Computed values

r2SCAN predicts that W3TaB4 (Amm2) (+2% biaxial strain in the (100) plane) has a longest distance from W to its first shell of neighbours of 2.582 Å and a strain normal to the (100) plane of -1.404 %.